Computed values

| compound | space group | measured | functional | remark | ΔHf [eV atom⁻¹] |
|---|---|---|---|---|---|
| Rb2ScAgCl6 | P4/mmm | - | PBEsol | - | -1.78 |
| WMoSSe3 | P3m1 | - | SCAN | doubtful: it includes the strain energy of another functional's geometry | -0.65 |
| TaZr2N3 | I4/mmm | - | PET-OMat-S (machine-learned potential) | - | -1.51 |
| NiAs | F-43m | NiAs (hexagonal, P63/mmc): formation enthalpy -72 kJ/mol (298 K) | PBE | - | 0.04 |
| MgCdZnSe3 | P3m1 | - | WC | - | -0.79 |
| Zn5Se4Te | I-4m2 | - | PBEsol | - | -0.60 |
| MnCr2Te4 | C2/m | - | MACE-MPA-0 (machine-learned potential) | - | -0.23 |
| Fe2Co3Ni3 | P4mm | - | PBEsol | - | -0.04 |